First-principles data

DFT-r2SCAN gives Sc3Ni2CuAl3 (space group P-62m, hexagonal) a lowest plasmon of 14.46 eV and a width of hyperbolic range of 0.00 eV.

DFT-r2SCAN gives TaW (space group Imma) a lowest plasmon of 21.66 eV and a width of hyperbolic range of 0.00 eV.

DFT-r2SCAN predicts that DyPdIn (space group P-62m, hexagonal) has a lowest plasmon of 12.18 eV and a width of hyperbolic range of 0.00 eV.

DFT-r2SCAN predicts that YMgPt2Al2 (space group P-3m1, trigonal) has a lowest plasmon of 7.75 eV.

DFT-r2SCAN gives TaGa2Al (space group I-4m2, tetragonal) a lowest plasmon of 16.10 eV and a width of hyperbolic range of 0.00 eV.

DFT-r2SCAN gives CoAl2 (space group Fd-3m, cubic) a lowest plasmon of 18.28 eV.

DFT-r2SCAN predicts that V6PdGe (space group Pm-3, cubic) has a lowest plasmon of 17.82 eV and a plasmonic quality −ε1/ε2 at 633 nm of 0.15.

DFT-r2SCAN predicts that Fe3CuAl4 (space group P4/mmm, tetragonal) has a lowest plasmon of 18.65 eV.